First-principles data

Compound	Symmetry	Method	Result
NTe₂O₇	Pnma	r2SCAN+rVV10	shortest N–O distance 1.23 Å; shortest Te–O distance 1.90 Å
LaCoRu2B2	Cmmm	DFT (r2SCAN)	shortest Co–B distance 2.10 Å; shortest Ru–B distance 2.21 Å; minimum La–La interatomic distance 3.01 Å
NaCa₂LaSe₄	P2/m	r2SCAN+rVV10	shortest Ca–Se distance 2.95 Å; shortest La–Se distance 2.97 Å; shortest Na–Se distance 2.97 Å
Y₄NpP₅	Immm	DFT (r2SCAN)	shortest Y–P distance 2.83 Å; shortest Np–P distance 2.85 Å
SrMgAu₄Al₂	R-3m	DFT (r2SCAN)	shortest Au–Al distance 2.67 Å; shortest Mg–Au distance 2.69 Å; shortest Sr–Au distance 3.25 Å
CsCrP₂TeS₆	C2	r2SCAN+rVV10	shortest P–S distance 2.02 Å; shortest Cr–S distance 2.42 Å; shortest P–Te distance 2.50 Å; shortest Cs–S distance 3.63 Å
Cu2MnS3	Fdd2	DFT (r2SCAN)	shortest Cu–S distance 2.26 Å; shortest Mn–S distance 2.28 Å
YGe2TaO8	I-4m2	DFT (r2SCAN)	shortest Ge–O distance 1.74 Å; shortest Ta–O distance 2.08 Å; shortest Y–O distance 2.21 Å